{"compound": "AlN(10-10) passivated with one OH group on every outermost Al and one H atom on every outermost N", "system": "band of the antisymmetric C-H stretch of CH3 bonded to N (the lower in wavenumber of 2 such; 5 modes per cell) at the reacting site after the step O-H* + Hf(NMe2)4 → O-Hf(NMe2)3* + HNMe2, 0.9 nm² supercell", "method": "r2SCAN+rVV10", "remark": "noisy force constants; the product may have lower forms", "Cartesian force constant between the bond's two atoms (along the bond) [eV/Å²]": 26.7}